We ran r2SCAN on orthorhombic Ca2LaGaS5 in Cmc2_1 and found that its density is 3.66 g/cm³, its energy relative to the most stable decomposition products is 51 meV per atom and its cohesive energy of the solid is 4.84 eV atom⁻¹.

We ran r2SCAN on CuHfVO$_{5}$ in P-1 and found that its maximum magnetic moment on an individual atom is 0.32 μB.

We ran r2SCAN+U+rVV10 on WOCl$_{2}$ in C2/m (remark: the magnetic order is undecided) and found that its net magnetization is 0.0 μ_B/atom.

When the (11-24) surface of hexagonal MnPtGa in P63/mmc is calculated with r2SCAN, the work function is 4.4 eV.